DFT results

RbOH·2H$_2$O in P4mm, compare: elements
functional: LDA
LDA equilibrium volume: 8.85 Å³ per atom
energy of formation ΔE$_f$ (DFT-LDA): -1.428 eV per atom
measured: RbOH(H2O)2 (phase not stated): formation enthalpy -251.73 kcal/mol (single crystal, 298 K)

KAu$_2$Bi in P4/nmm
functional: r²SCAN+rVV10
E$_f$: -0.20 eV per atom

KFeS2 in I-42d
functional: r²SCAN
calculated energy gap: 1.11 eV
measured: KFeS2 (C2/c): band gap 0.35 eV

BaPaUO$_6$ in P4/nmm
functional: r²SCAN+U
remark: the magnetic order is undecided
largest atomic magnetic moment: 0.89 Bohr magnetons
magnetisation μ$_{0M}$: 0.00 T
energy of the lowest non-ferromagnetic order relative to the ferromagnetic state: 0.0 meV per magnetic atom

Co$_2$CrAsO$_6$ in R3
functional: r²SCAN+U
largest atomic magnetic moment: 2.56 Bohr magnetons
energy of the lowest non-ferromagnetic order relative to the ferromagnetic state: -14.6 meV per magnetic atom

HoOCl (holmium oxychloride) in R$\bar{3}$m
functional: HSE
remark: 4f levels left out
calculated energy gap: 5.87 eV

BaGdAuSe$_3$ in Cmcm
functional: r²SCAN
volumetric mass density: 7.39 g/cm3
formation energy ΔE$_{cp}$ relative to the most competing phases: 15 meV atom⁻¹
atomization energy per atom: 4.58 eV per atom

TiPtBe in Pnma
functional: r²SCAN
modulus of rigidity: 26 GPa
Young's modulus of elasticity: 74 GPa